{"formula": "orthorhombic Al2Ti", "sg": "Cmmm", "case": "ideal stoichiometry, b axis longer than a axis", "xc": "RPBE + transition-state theory with r2SCAN vibrations", "remark": "the same calculation in r2SCAN missed its lab check on diffusion in compounds; a lower path may exist", "E_a of the net-transport (non-tracer) diffusivity of Al along a at 300 °C [eV]": 2.57, "lg D of Al parallel to a at 100 °C, mass-transport diffusivity rather than tracer diffusivity, D in cm² s⁻¹": -36.2, "lg D of Al parallel to a at 300 °C, mass-transport diffusivity rather than tracer diffusivity, D in cm² s⁻¹": -24.1, "lg D of Al parallel to a at 400 °C, mass-transport diffusivity rather than tracer diffusivity, D in cm² s⁻¹": -20.7}
{"formula": "orthorhombic HfAl", "sg": "Cmcm", "case": "Al-rich by 0.2 at.%", "xc": "RPBE + transition-state theory with r2SCAN vibrations", "remark": "the same calculation in r2SCAN missed its lab check on diffusion in compounds; a lower path may exist", "E_a of the net-transport (non-tracer) diffusivity of Al along a at 300 °C [eV]": 2.70, "lg D of Al parallel to a at 100 °C, mass-transport diffusivity rather than tracer diffusivity, D in cm² s⁻¹": -38.5, "lg D of Al parallel to a at 300 °C, mass-transport diffusivity rather than tracer diffusivity, D in cm² s⁻¹": -25.8, "lg D of Al parallel to a at 400 °C, mass-transport diffusivity rather than tracer diffusivity, D in cm² s⁻¹": -22.3}